Calculated properties

Within derived from VASP (r2SCAN), and from the RPA on the lowest face (on RPBE's orbitals, with r2SCAN's relaxation), NbNi6Zr (P-6m2) is found to have a shear modulus × atomic spacing / surface energy (RPA) of 8.3.
Within derived from our DFT code (r2SCAN), and from the RPA on the lowest face (on RPBE's orbitals, with r2SCAN's relaxation), Co2GeSi (P21) is found to have a shear modulus × atomic spacing / surface energy (RPA) of 13.8.
Within derived from our DFT code (r2SCAN), and from the RPA on the lowest face (on RPBE's orbitals, with r2SCAN's relaxation), Pd2YZr (Amm2) is found to have a shear modulus × atomic spacing / surface energy (RPA) of 5.2.
Within derived from our DFT code (r2SCAN), and from the RPA on the lowest face (on RPBE's orbitals, with r2SCAN's relaxation), B2Co3Mg (P6/mmm) is found to have a shear modulus × atomic spacing / surface energy (RPA) of 11.0.
Within derived from VASP (r2SCAN), and from the RPA on the lowest face (on RPBE's orbitals, with r2SCAN's relaxation), AlGeNi4Zn2 (P4/mmm) is found to have a shear modulus × atomic spacing / surface energy (RPA) of 7.3.
VW (Pm-3m) was studied in derived from our DFT code (r2SCAN), and from the RPA on the lowest face (on RPBE's orbitals, with r2SCAN's relaxation), where its shear modulus × atomic spacing / surface energy (RPA) equals 4.5.